Calculated properties

alpha-alumina (R-3c), Tc_Al, charge 0, spin 1, about C1 symmetry, nucleus: Tc with 6 O at 2.00 to 2.06 Å, part of the defect and with the most spin by r²SCAN on HSE06 geometries → Voronoi spin population of the atom 1.612 electrons
Ga7AlAs8 (F-43m), C on Ga's site, an ordered alloy, on the 4a site with 4 As neighbours at a mean 2.46 Å by DD-RSH-CAM (remark: spin-orbit coupling matters here, and is left out; this method missed its lab check) → (+1/0) thermodynamic transition level above the valence band edge 1.14 eV, (+1/0) thermodynamic transition level below the conduction band edge 0.57 eV, (0/−1) thermodynamic transition level above the valence band edge 1.46 eV, (0/−1) thermodynamic transition level below the conduction band edge 0.25 eV
SiO2 on Si0.5Ge0.5(001) biaxially strained to the Si lattice constant, Si atom (bonded to 3 O at 1.62 to 1.65 Å and 1 Si at 2.58 Å; 1.3 Å from the defect's centre; 1.2 Å into the amorphous SiO2 from the interface) at an O vacancy (charge 0; 0.7 Å into the amorphous SiO2 from the interface) in a stack by HSE06 ΔSCF (remark: atoms' shifts narrowly missed their lab check; one small model of the interface; the alloy is an ordered stand-in; the frozen core made Si's shifts 12% too large in test molecules) → Si 2p binding energy shift with respect to the same atom without the defect -0.96 eV
the reaction OC(O)CC(O)O* → OC(O)CCO* + O* on Ir(100) by rev-vdW-DF2 (remark: this method missed its lab check; the saddle has no imaginary mode on a rigid slab) → energy barrier for the surface reaction from the adsorbed initial state 0.77 eV
β-Si3N4 (P63/m), Ti on Si's site next to a vacancy of N, in its lowest form at each charge by DFT-HSE06 (remark: not checked against measurements) → lowest of the three principal elastic dipole components, charge +1, Fermi level pinned to the VBM (positive = lattice dilation) -4.8 eV, elastic dipole tensor, middle principal component, q = +1, E_F at VBM, positive if the defect expands the lattice 2.6 eV, largest principal elastic dipole component, q = +1, Fermi level referenced to and set at the VBM (positive sign for lattice dilation) 5.0 eV
InGaZnO4 (amorphous, surface OH: 6.9 nm⁻²), band of the Si-O stretch of O bonded to Ga and Si (one mode per cell) at the reacting site after the step O-SiH2(NEt2)* + H2O → O-SiH2(OH)* + HNEt2 (earlier: SiH2(NEt2)2 binds at O-H and loses NEt2 as HNEt2), 1.2 nm² cell by DFT-PBEsol (remark: one small patch, and a learned potential made the glass; the product may have lower forms) → average length of the stretching bonds 1.632 Å
near-interface oxygen interstitial in SiO2/4H-SiC(11-20), 0.8 Å into the amorphous SiO2 from interface 1, bonded to 2 Si at charge +1, bonded to 2 Si at charge -2 by HISS (remark: one site in one model; its rebonding leaves an atom further out short of a bond; the defect moves or rebonds away from this site; not converged with the cell's size; its depth differs with its charge; the same calculation in HSE06 missed its lab check) → defect effective U parameter centered on charge state -1 1.28 eV
monoclinic HfO2 (P21/c), In on Hf's site next to Si on Hf's site, charge -1, atom: Si with 4 O at 1.63 to 1.71 Å, part of the defect by r²SCAN ΔSCF (remark: such values missed their lab check; the frozen core may make Si's shifts 10 to 20% too large) → Si 2p XPS chemical shift vs. Si on the Hf site (q = 0) -0.31 eV, Si 2p initial-state CLS vs. Si_Hf (q = 0) -0.33 eV, core-hole screening contribution to the Si 2p binding-energy shift with respect to substitutional Si_Hf with charge 0 0.02 eV